Computed values

PBEsol on HSE06 geometries gives the point defect La_Hf in monoclinic hafnium oxide (charge 0, spin 1/2, about C1 symmetry) a net spin on all the Hf atoms of -0.02 electrons, a net spin on all the La atoms of 0.03 electrons and a net spin on all the O atoms of 0.99 electrons.